First-principles data

formula, space group, case, method, surface energy [J/m2]
MgGa, P-6m2, "(11-20) surface, 6.3 Å film", r2SCAN+SOC, 0.7